DFT results

| compound | system | method | remark | E$_{seg}$(Si) relative to a mid-film site (negative means segregation is preferred) [eV per Si] |
|---|---|---|---|---|
| free-standing (111) slab of monoclinic (P21/c) ZrO$_{2}$ with 6 cation layers | bare, 1 Si substituting Zr per 49 Å² of cell area, dopants in the subsurface cation layer | r²SCAN on r²SCAN+rVV10 geometries | the same calculation in r2SCAN+rVV10 missed its lab check | -0.521 |